Computed values

hexagonal rhodium monoboride, single-crystalline, specularity parameter p = 0, average over crystal orientations / PBEsol + a Boltzmann size-effect model (remark: not checked against measurements; its bulk resistivity comes from a calculation that missed its lab check) / ρ_film (5 nm, 295 K) 24.1 μΩ cm / ρ_film (10 nm, 295 K) 16.5 μΩ cm / ρ_film (20 nm, 295 K) 12.2 μΩ cm / ρ_film (50 nm, 295 K) 9.35 μΩ cm
L12 trinickel silicide, single-crystalline, (111) top surface, I ∥ [10-1], specularity parameter p = 0 at all surfaces / r²SCAN + a Boltzmann size-effect model (remark: not checked against measurements; its bulk resistivity comes from a calculation that missed its lab check) / ρ_film (5 nm, 295 K) 63.6 μΩ cm / ρ_film (10 nm, 295 K) 49.8 μΩ cm / ρ_film (20 nm, 295 K) 42.4 μΩ cm